Calculated properties

r2SCAN gives a Si dangling bond (backed by three Si) near the interface of SiO2 on Si0.75Ge0.25(001) strained to Si (0.8 Å into the Si0.75Ge0.25 from interface 2, total charge 0, reaction: Si-F + H2O → Si-OH + HF) (remark: one path at one site in one model; may include a change elsewhere in the stack; not checked against measurements) a forward activation energy of 0.70 eV, an activation energy of the reverse reaction of 0.38 eV and an energy of the final state relative to the initial state of 0.32 eV. HSE06 predicts that interstitial Ta in beta-Si3N4 [P63/m] (charge -2, spin 1/2, about C1 symmetry, nucleus: Si with 4 N at 1.78 to 1.83 Å, 2.58 Å from the atom with the most spin) (remark: a lower, rearranged state exists; the isotropic part lacks core polarization) has a ²⁹Si principal hyperfine coupling constant (smallest in magnitude) of 14.2 MHz, a ²⁹Si hyperfine parameter A_2 (principal values ordered by magnitude) of 16.0 MHz and a ²⁹Si A-tensor eigenvalue of greatest magnitude of 16.5 MHz.